Simulation summary

We ran LDA on tetragonal Ti3Cu2 [I4/mmm, tetragonal] (remark: doubtful: it includes the strain energy of another functional's geometry) and found that its formation energy per atom is -0.08 eV atom⁻¹. We ran HSEsol on a neutral Sn-on-Pd antisite defect in hexagonal YPd2Sn [P63/mmc, hexagonal] (32-atom cell) and found that its electronic DOS in a window of about ±0.4 eV centered on the Fermi energy is 0.375 states/eV per atom. We ran r2SCAN on monoclinic TiNbSi4 [C2/m, monoclinic] and found that its formation energy per atom is -0.47 eV atom⁻¹. We ran vdW-DF-cx on Sr substituting for Ba in BaZnIn4 [P21/m] (1 in 4) (remark: doubtful: it includes the strain energy of another functional's geometry) and found that its substitutional energy is 0.23 eV.